hexagonal RhCo3 in P-6m2 was studied in r²SCAN+rVV10, where its mean density of states in a window of roughly ±0.2 eV centred on EF equals 0.776 states/eV per atom, its mean carrier speed at the Fermi energy equals 3.887 10⁵ m/s, its spin polarization near the Fermi level equals -60.28 % and its largest atomic spin magnetic moment equals 1.921 Bohr magnetons.

monoclinic Hf5CrN6 in C2/m was studied in SevenNet-0 (machine-learned potential) (remark: not the ground state), where its ΔHf equals -1.53 eV atom⁻¹.